Computed values

DFT (r2SCAN) run on polar orthorhombic (Pca21) ZrO2 with Sr on 3.12% of the cation sites and W on 3.12% of the cation sites, stress-free, one quasi-random Zr30SrWO64 cell finished: average clamped static dielectric constant = 27.8, κ along the long axis a (static, fixed strain) = 22.7, clamped static relative permittivity along b = 30.1, polar-axis (c) static dielectric constant, strain-clamped = 30.5